Formula & Space group & Case & Functional & Remark & Surface energy [J/m^2] \\
\hline
C40 TiSi2 & P6222 & (21-31) surface & r²SCAN & - & 1.86 \\
Hg7In32IrSe24 & P1 & (-111) surface & r2SCAN+rVV10 & - & 0.43 \\
orthorhombic Fe₅Pt₆Ga intermetallic & #71 & (001) face & r²SCAN & - & 2.04 \\
tetragonal scandium tin oxide (ScSnO) & #129 & (101) face & PBEsol & - & 0.84 \\
tetragonal Co₄Pd₅ intermetallic & #139 & (211) face & r²SCAN & - & 1.86 \\
orthorhombic Cu₂GeTe₂Se (141) surface & #44 & - & r2SCAN+rVV10 & - & 0.52 \\
cubic cadmium tantalum oxide (Cd₂Ta₂O₇) & #227 & (111) face & r²SCAN & - & 1.43 \\
B2 ZrCo (210) surface & - & - & r²SCAN & - & 2.28 \\
SrNi2Ir3 & P6/mmm & (20-21) surface, no spin & r²SCAN & - & 1.97 \\
HfRh3Ge2 & P63/mmc & (10-12) surface & r²SCAN & - & 1.84 \\
tetragonal sodium cadmium tin sulfide (Na₂CdSnS₄) & #82 & (112) face & r²SCAN & - & 0.45 \\
Zn16Si16Sb31P & C2 & (201) surface & r²SCAN & may be polar & 0.70 \\
tetragonal Ca₁₆SnGe₁₅N₃₂ (121) surface & #82 & - & r²SCAN & may be polar & 1.82 \\
tetragonal Pb₅Bi₃ intermetallic & #140 & (112) face & r2SCAN+rVV10 & perhaps lowered by a distortion & 0.47 \\
tetragonal LaSiO (100) surface & #129 & - & r²SCAN & perhaps lowered by a distortion & 0.13 \\
hexagonal Lu₃Ni₂Ga₄ intermetallic & #174 & (20-21) face, spin polarisation off & r²SCAN & - & 1.53 \\
cubic Sc₆Os₇Al₁₆ intermetallic & #225 & (331) face & r2SCAN+rVV10 & - & 2.14 \\
tetragonal YB₂C₂ (101) surface & #127 & - & r2SCAN+rVV10 & - & 2.14 \\
tetragonal La₂Be₂GeO₇ (301) surface & #113 & - & r²SCAN & - & 1.23 \\
cubic LiBC₄N₄ (110) surface & #215 & - & r2SCAN+rVV10 & - & 0.30 \\
triclinic strontium hafnium vanadium oxide (Sr₂₄Hf₅VO₃₆) & #2 & (100) face & r²SCAN & - & 1.04 \\
Ni7Si16As & Fm-3m & (311) surface, no spin & r²SCAN & - & 0.96 \\
SmNiP & P63/mmc & (10-14) surface, no spin & r²SCAN & - & 1.34 \\
trigonal Li₂Ni₃Zn₄ intermetallic & #164 & (10-13) face, spin polarisation off & r²SCAN & - & 1.28 \\